DFT results

CaPtGaSn [C2/m] by r2SCAN => field gradient Vzz (Pt) -8.59 ×10²¹ V/m², field gradient's asymmetry (Pt) 0.60
Mg₄PdPt [C2/m] by r2SCAN => field gradient Vzz (Pt) -2.21 ×10²¹ V/m², field gradient's asymmetry (Pt) 0.86
CaIrIn₄ [Pmma] by r2SCAN => field gradient Vzz (Ir) -1.21 ×10²¹ V/m², field gradient's asymmetry (Ir) 0.43
Ba₂PdAu [P4/mmm] by r2SCAN => field gradient Vzz (Au) -2.71 ×10²¹ V/m², field gradient's asymmetry (Au) 0.00, quadrupole coupling size (Au) 35.8 MHz, highest NQR line (Au) 17.9 MHz